First-principles data

formula  case  functional  remark  negative of the energy of occupied level 1 relative to vacuum, counted from the highest, degenerate levels grouped [eV]  negative of the energy of occupied level 2 relative to vacuum, counted from the highest, degenerate levels grouped [eV]  negative of the energy of occupied level 3 relative to vacuum, counted from the highest, degenerate levels grouped [eV]  negative of the energy of occupied level 4 relative to vacuum, counted from the highest, degenerate levels grouped [eV]  negative of the energy of occupied level 5 relative to vacuum, counted from the highest, degenerate levels grouped [eV]  negative of the energy of occupied level 6 relative to vacuum, counted from the highest, degenerate levels grouped [eV]
gaseous Nb(SH)3  name: tris(sulfanyl)niobium  G0W0@ωB97X-D3(BJ)//ωB97X-D3(BJ)  not checked against measurements  8.0  8.1  9.7  10.1  10.5  10.9